First-principles data

formula & symmetry & case & theory & Sr–neighbour distance averaged over the 12 closest atoms [Å] \\
\hline
BaSrZrTiO6 & Pmm2 & 2 + 2 superlattice & r²SCAN & 2.874 \\
BaSrZrSnO$_{6}$ & Pmm2 & 2 + 2 superlattice & GGA-PBE & 2.933 \\